1. Lu2SnO4 [R-3]: r2SCAN+rVV10 calculated lowest direct bandgap 0.98 eV
2. Sr12Pb4Po3Te13 [R3m]: HSE06 calculated lowest direct bandgap 1.72 eV
3. NaV4O8 [P41]: r2SCAN+U calculated lowest direct bandgap 0.42 eV
4. cubic spinel germanium nitride: HSE06 calculated lowest direct bandgap 3.49 eV, calculated band gap with SOC 3.42 eV
5. YHfRuO6 [P-31c]: GGA-PBEsol calculated lowest direct bandgap 0.57 eV
6. Ca2Pd(PO4)2 [C2/m]: HSE06 calculated lowest direct bandgap 3.68 eV
7. NaMn3CrSe5 [Ama2]: HSE06 calculated lowest direct bandgap 1.45 eV, calculated density 5.17 g/cm^3
8. SiB24C [P-4n2]: HSE06 calculated lowest direct bandgap 2.19 eV
9. SrTcO3 [Cmc21]: HSE06 calculated lowest direct bandgap 2.95 eV, calculated density 6.18 g/cm^3, energy above the convex hull of competing phases 23 meV atom⁻¹
10. Mg2(BO3)(OH) [Pnma]: HSE06 calculated lowest direct bandgap 6.85 eV
11. Sr9La6Al6Re2Tc2O35 [C2/m]: HSE06 calculated lowest direct bandgap 2.39 eV
12. BeB2O4 [Pc]: HSE06 calculated lowest direct bandgap 10.48 eV